First-principles data

Calculations on the (110) surface of HfZr2Cu (P4/mmm) (4.4 Å film) with DFT-PBEsol yield a density of states within about 0.2 eV of the Fermi level of 1.116 states/eV per atom.
Calculations on MoNi2Si3 (R3m) with DFT (r2SCAN) yield a density of states within about 0.2 eV of the Fermi level of 0.452 states/eV per atom.
Calculations on the (110) α-TiPt surface (5.9 Å thick film) with DFT (r2SCAN) yield a density of states within about 0.2 eV of the Fermi level of 0.904 states/eV per atom.
Calculations on a (10-10) surface slab of Fe3Ga (≈13 Å thick, Fe → Ni substitution at the outermost Fe sites) with DFT (r2SCAN) yield a density of states within about 0.2 eV of the Fermi level of 0.621 states/eV per atom, a spin polarisation near the Fermi level of -45.11 % and a largest spin moment on one atom of 2.807 μB.
With r2SCAN+D3(BJ)+SOC, we obtain for the (11-20) La2PdAgGe2 surface (P-6m2) (4.4 Å thick film) a density of states within about 0.2 eV of the Fermi level of 0.957 states/eV per atom.
Calculations on the (10-10) YRuCo2Ga4 surface (R-3m) (4.7 Å thick film) with hybrid DFT (HSE06) yield a density of states within about 0.2 eV of the Fermi level of 0.292 states/eV per atom, a spin polarisation near the Fermi level of 11.25 % and a largest spin moment on one atom of 1.857 μB.
With hybrid DFT (HSE06), we obtain for the (010) surface of La4Bi2AsN2 (C2/m) (4.2 Å film) a density of states within about 0.2 eV of the Fermi level of 0.477 states/eV per atom.
Calculations on the (100) B19′ NiTi surface (8.4 Å thick film) with DFT (r2SCAN) yield a density of states within about 0.2 eV of the Fermi level of 0.800 states/eV per atom.
With optB88-vdW, we obtain for the (001) surface of PtNi2 (Cmcm) (9.2 Å film) a density of states within about 0.2 eV of the Fermi level of 1.655 states/eV per atom, a spin polarisation near the Fermi level of -64.37 % and a largest spin moment on one atom of 0.756 μB.
With vdW-DF-cx, we obtain for BaSi (Pnma) a density of states within about 0.2 eV of the Fermi level of 0.295 states/eV per atom.
With hybrid DFT (HSE06), we obtain for the (110) surface of CaScHf2N4 (Imma) (9.1 Å film) a density of states within about 0.2 eV of the Fermi level of 0.122 states/eV per atom.
Calculations on the (110) ZrPtIn surface (F-43m) (6.7 Å thick film) with DFT-PBEsol yield a density of states within about 0.2 eV of the Fermi level of 1.287 states/eV per atom.
Calculations on a (111) surface slab of Cr2Pt6B (roughly 14 angstroms thick, using the ordered phase's crystallographic axes, outermost chromium atoms replaced by molybdenum) with hybrid DFT (HSE06) yield a density of states within about 0.2 eV of the Fermi level of 0.296 states/eV per atom, a spin polarisation near the Fermi level of 63.58 % and a largest spin moment on one atom of 3.674 μB.
With DFT (LDA), we obtain for the (100) SrIrCoB2 surface (I-4m2) (5.6 Å thick film) a density of states within about 0.2 eV of the Fermi level of 0.589 states/eV per atom.
With DFT (r2SCAN), we obtain for HfNiGa (P-62m) a density of states within about 0.2 eV of the Fermi level of 0.272 states/eV per atom.
With DFT (r2SCAN), we obtain for a (110) surface slab of ZrTaC (thickness t ≈ 9 Å (ordered-cell indices)) a density of states within about 0.2 eV of the Fermi level of 0.647 states/eV per atom.